DFT results

LiPdPb (space group Cmcm) by r2SCAN -> formation enthalpy -0.44 eV/atom
ZrTi2AuN (space group P4/mmm) by r2SCAN -> formation enthalpy -1.12 eV/atom
Li2MnOsO6 (space group R3) by r2SCAN -> formation enthalpy -1.72 eV/atom
Na2CuBe3P3 (space group P-6m2) by r2SCAN+rVV10 -> formation enthalpy -0.42 eV/atom
TlYZr3S8 (space group R-3m) by r2SCAN+rVV10 -> formation enthalpy -1.75 eV/atom
K4Ra2SnAs4 (space group Cc) by r2SCAN+rVV10 -> formation enthalpy -0.82 eV/atom
K2PdS2 (space group Immm) by HSE06+D3 -> formation enthalpy -1.12 eV/atom
Li2MgF4 (space group Imma) by r2SCAN+U -> formation enthalpy -3.45 eV/atom
CsTiBr3 (space group P63/mmc) by r2SCAN -> formation enthalpy -1.71 eV/atom
SmAuIn (space group P-62m) by r2SCAN -> formation enthalpy -0.87 eV/atom
Rb2KAlAs2 (space group Ibam) by r2SCAN+rVV10 -> formation enthalpy -0.67 eV/atom
LiSrSeF (space group P4/nmm) by HSEsol -> formation enthalpy -2.66 eV/atom
LiBaBi (space group P63/mmc) by r2SCAN -> formation enthalpy -1.03 eV/atom
Fe2AuF3 (space group C2) by r2SCAN -> formation enthalpy -1.36 eV/atom
Li4SmMg4Cd (space group P4/m) by r2SCAN -> formation enthalpy -0.05 eV/atom
Mg2MnWO6 (space group R3) by r2SCAN+U -> formation enthalpy -2.55 eV/atom
PbBr3 (space group Fm-3m) by HSE06 -> formation enthalpy -0.54 eV/atom
ScMnBi2 (space group Pmma) by r2SCAN -> formation enthalpy -0.36 eV/atom
Mn2Pb15Se3 (space group R-3m) by r2SCAN+rVV10 -> formation enthalpy -0.19 eV/atom
La2IrAu (space group Pmc21) by r2SCAN -> formation enthalpy -0.89 eV/atom
BaSm2PtO5 (space group P4/mbm) by PBE -> formation enthalpy -2.62 eV/atom
LaMnRuGe2 (space group P4/nmm) by r2SCAN -> formation enthalpy -0.71 eV/atom
C5H7S2Cl (space group P21/m) by r2SCAN+D4 -> formation enthalpy -0.13 eV/atom
Gd2Pt11 (space group P6/mmm) by PBE -> formation enthalpy -0.62 eV/atom